First-principles data

Task: estimate the PBEsol result for a neutral missing Li atom (2-fold site) in alpha-Li3N (32-atom cell).
Answer: largest spin moment on one atom 0.298 μB

Task: estimate the r2SCAN result for Bi2LaFeO6 (R3).
Answer: largest spin moment on one atom 4.083 μB

Q: What does HSE03 give for MgMnMo2N4 (P-3m1)?
A: The largest spin moment on one atom is 3.751 μB.

Task: estimate the r2SCAN result for Sn substituting for Ga (site 2 of 2) in ScGa2AlO6 (R3) (1 in 8).
Answer: largest spin moment on one atom 0.313 μB